CaIrIn<sub>4</sub>(0 0 1) slab (Pmma), 7.4 Å film; r2SCAN; computed band gap: 0.0 eV
Ir<sub>2</sub>Si (Pnma), Li<sub>Si</sub> defect, 1 in 8; HSE06 (remark: doubtful: it includes the strain energy of another functional's geometry); substitution energy: 1.5 eV
Ga3Se2S (P3m1), Bi substituting for S (site 2 of 2), 1 in 6; r2SCAN+rVV10 (remark: doubtful); net spin moment of the cell: 0.125 μB; largest spin moment on one atom: 0.026 μB
NiCo<sub>2</sub>Te<sub>4</sub> (I4<sub>1</sub>/amd), V<sub>Ni</sub><sup>×</sup> defect, 28-atom cell, from the pure elements; r2SCAN; defect formation energy: 0.4 eV
Nb<sub>3</sub>CrAl<sub>2</sub>C<sub>2</sub>(11-20) slab (P3m1), 7.6 Å film; r2SCAN; density of states within about 0.2 eV of the Fermi level: 0.559 states/eV per atom; spin polarisation near the Fermi level: 18.56 %; largest spin moment on one atom: 2.723 μB
Hf<sub>2</sub>SnSe<sub>4</sub>Te<sub>2</sub> (P3m1), In<sub>Hf</sub> defect (next to 3 Se and 3 Te), 1 in 8; rVV10; density of states within about 0.4 eV of the Fermi level: 0.291 states/eV per atom
NiAg<sub>8</sub> (I4/mmm), Au<sub>Ag</sub> defect (next to 10 Ag and 2 Ni), 1 in 24; WC (remark: doubtful: it includes the strain energy of another functional's geometry); substitution energy: -0.2 eV
YRh2B2C (I4/mmm); r2SCAN; density of states within about 0.2 eV of the Fermi level: 0.316 states/eV per atom
C14 Laves phase TiCr<sub>2</sub>(10-10) slab, 8.4 Å film; HSE06; density of states within about 0.2 eV of the Fermi level: 0.703 states/eV per atom
Ba<sub>3</sub>MgAg<sub>2</sub> (P4/mmm); PBEsol; density of states within about 0.4 eV of the Fermi level: 0.881 states/eV per atom
Nb<sub>2</sub>Ni<sub>7</sub> (C2/m); PBEsol; density of states within about 0.2 eV of the Fermi level: 0.772 states/eV per atom
Ir<sub>7</sub>Co (Fm-3m), Ni<sub>Co</sub> defect, 1 in 4; HSE06; substitution energy: 0.5 eV
Cd<sub>2</sub>ZnS<sub>2</sub>Te(0 1 0) slab (Cm), 4.1 Å film; HISS+SOC; computed band gap: 3.5 eV
bcc V, Co<sub>V</sub> defect, 6.25% Co; PBEsol; density of states within about 0.4 eV of the Fermi level: 1.405 states/eV per atom
Al<sub>2</sub>Si<sub>2</sub>O<sub>7</sub>(0 1 0) slab (C2/m), 8.1 Å film; WC; computed band gap: 4.6 eV
La<sub>2</sub>PdZn(0 1 0) slab (P2<sub>1</sub>/m), 9.2 Å film; HSE06; computed band gap: 0.0 eV
Au3Cu8 (C2/m), neutral Au vacancy (next to 12 Cu), 33-atom cell, Au-rich; vdW-DF2 (remark: doubtful: it includes the strain energy of another functional's geometry); defect formation energy: -0.3 eV
ScTi<sub>2</sub>N<sub>2</sub> (Immm); PBEsol; volume: 12 Å³ per atom
HfZrMnFe (F-43m), Zr<sub>Hf</sub><sup>×</sup> defect, 32-atom cell, from the pure elements; SevenNet-l3i5 (machine-learned potential); defect formation energy: 0.3 eV
Nb<sub>4</sub>AuAlC<sub>2</sub>(11-20) slab (P-6m2), 4.7 Å film; HSE06 (remark: doubtful: it includes the strain energy of another functional's geometry); surface energy: 2.6 J/m²
TiNi<sub>3</sub>Si<sub>8</sub> (R-3m); MS0; density of states within about 0.4 eV of the Fermi level: 0.359 states/eV per atom
ZrCu<sub>4</sub>Zn (F-43m), V<sub>Zr</sub><sup>×</sup> defect, 24-atom cell, from the pure elements; r2SCAN-L (remark: doubtful: it includes the strain energy of another functional's geometry); defect formation energy: 2.2 eV
ordered Mg<sub>0.4</sub>Zn<sub>0.6</sub>Se(1 0 0) slab (I-4m2), 4.1 Å film; HSE06; ionization potential: 6.7 eV
Ag<sub>4</sub>SiSe<sub>4</sub> (Cm); PBEsol (remark: doubtful: the gap is so narrow that the bands may be inverted); mean electron mass: 0.21 electron masses
BaYMn4P4 (P4/mmm), Sb substituting for P (4-fold site), 1 in 16; HSE06; density of states within about 0.4 eV of the Fermi level: 0.368 states/eV per atom; spin polarisation near the Fermi level: -21.78 %; net spin moment of the cell: 58.05 μB; largest spin moment on one atom: 3.583 μB
NiAl<sub>2</sub>O<sub>4</sub> (I4<sub>1</sub>/amd), Pb<sub>Al</sub> defect, 1 in 8; PBEsol+DMFT; largest lasting moment of a d shell in the paramagnet: 1.934 μB; largest instantaneous moment of a d shell: 1.954 μB
NbCo<sub>2</sub>Ni(0001) slab (R-3m), 12.3 Å film; PBEsol; surface energy: 3.1 J/m²
Cu<sub>2</sub>HgSiS<sub>2</sub>Te<sub>2</sub> (C2), Zn<sub>Cu</sub> defect, 1 in 8; HSE06 (remark: doubtful); substitution energy: 0.4 eV
CsVS2 (C2/c); MS1; net moment: 0.0 μB per atom
LaTaGe (P4/nmm), Ga<sub>Ge</sub> defect, 1 in 8; PBEsol; substitution energy: 0.9 eV
Nb2WMo8 (C2/m); r2SCAN; volume: 16 Å³ per atom
SrMg2Rh (R3m), (11-20) surface, 4.6 Å film; PBEsol+DMFT; largest lasting moment of a d shell in the paramagnet: 0.010 μB; largest instantaneous moment of a d shell: 0.778 μB; mass enhancement of the quasiparticles: 1.009